DFT results

With strained cells' levels (r2SCAN, without spin-orbit coupling), we obtain for AgMg2InSe4 in Cm a deformation potential constant E_1 for electrons of 2.8 eV.
Calculations on rhombohedral SnGeSeS in R3m with strained cells' levels (r2SCAN, without spin-orbit coupling) yield a deformation potential constant E_1 for electrons of 2.6 eV.
Calculations on tetragonal barium zinc nitride (Ba2ZnN2) in I4/mmm (temperature: 600, bands: hse06, carriers: electrons, doping: 19) with strained cells' levels (r2SCAN, without spin-orbit coupling) yield a deformation potential constant E_1 for electrons of 3.9 eV.
With strained cells' levels (r2SCAN, without spin-orbit coupling), we obtain for Sr3Hg3Sb4 in I-43d (temperature: 300, bands: hse06, carriers: electrons, doping: 19) a deformation potential constant E_1 for electrons of 1.2 eV.